With r2SCAN+rVV10, we obtain for AlN(0001) with a 3:4 F:top-layer Al ratio, after substitution of 6.0 N nm⁻² by 3 F apiece (surface unit cell of 1.00 nm²) (remark: a rebuilt layer, which a real surface needn't reach; from a provisional projection; the polar slab has an unscreened field) a mean ICOHP of the intact back bonds to F, N before the modification (surface Al bonded to 2 F of the added atoms) of -5.08 eV and a mean ICOHP of the intact back bonds to F, N after the modification (surface Al bonded to 2 F of the added atoms) of -5.36 eV.